At the HSE06 on r2SCAN geometries level, an In atom (bonded to 5 O; to 6 O without the defect; 3.61 Å from the defect) at interstitial H (charge -1; as a hydroxyl; nearest metals Ga at 2.3 Å, Ga at 2.8 Å, In at 3.3 Å, In at 3.3 Å and In at 3.6 Å) in a-InGaZnO4 obtained at a quenching rate of 270 K ps⁻¹ (remark: such values missed their lab check, which had only other elements; a learned potential made the glass; metals trap two of the electrons, and in HSE06 such forms are almost never as stable as charge +1) shows a ¹¹⁵In nuclear quadrupole coupling constant (C_Q) of 239 MHz.